DFT results

With r2SCAN+rVV10, we obtain for a short-circuited Ru(0001)/Hf$_{0.5}$Zr$_{0.5}$O$_{2}$(111)/Ru(0001) capacitor with a polar Pca2_1 film (6 cation planes thick, ordered alloy, hcp Ru strained to fit the film, abrupt single-domain model, polarization counted from cubic fluorite, polarized from bottom to top, with one added H atom just under cation plane 6 from the bottom (by its place in the cubic fluorite), one per 45 Å², neutral cell, planes counted from the interface that the polarization points away from) (remark: not checked against measurements) a Fermi-level-referenced band shift from the defect at cation plane 1 of -0.03 eV, a Fermi-level-referenced band shift from the defect at cation plane 2 of -0.08 eV, a Fermi-level-referenced band shift from the defect at cation plane 3 of -0.14 eV, a Fermi-level-referenced band shift from the defect at cation plane 4 of -0.21 eV, a Fermi-level-referenced band shift from the defect at cation plane 5 of -0.29 eV and a Fermi-level-referenced band shift from the defect at cation plane 6 of -0.12 eV.